Computed values

Calculations on Cd₂HgZnSe₄ [No. 38] with r²SCAN yield a min. optical phonon freq. at Γ (imag. as negative) of 19.30 cm^-1, an isotropic average of the lattice thermal conductivity tensor at 300 K of 1.470 W/(m·K) and a mean κ_lat of the monoisotopic crystal at T = 300 K of 1.482 W/(m·K).
Calculations on Ti₂CuAl₃ [No. 166] ((11-20) in-plane biaxial strain of +2.25%) with PBEsol yield a min. optical phonon freq. at Γ (imag. as negative) of 107.9 cm^-1.
Calculations on Hf3Sb2 [R-3m] with MACE-MPA-0 (machine-learned potential) yield a min. optical phonon freq. at Γ (imag. as negative) of 23.84 cm^-1.
With PET-MAD-S 1.6+D3(BJ) (machine-learned potential), we obtain for HfSn2O6 [P-31m] (+1.2% uniaxial strain along [0001]) a min. optical phonon freq. at Γ (imag. as negative) of 102.0 cm^-1.
Calculations on MgCa₃O₄ [No. 215] with HISS yield a min. optical phonon freq. at Γ (imag. as negative) of 170.5 cm^-1.
With HSE06, we obtain for NbCoSn half-Heusler a min. optical phonon freq. at Γ (imag. as negative) of 214.8 cm^-1.
With PBEsol, we obtain for Cd₂Mg₅Te₇ [No. 160] a min. optical phonon freq. at Γ (imag. as negative) of 16.54 cm^-1, a mean high-frequency relative permittivity of 6.378 and a n_avg (long-wavelength limit, mean over directions) of 2.526.
With HSE06, we obtain for IrNiGe4 [P4/mmm] a min. optical phonon freq. at Γ (imag. as negative) of 101.0 cm^-1.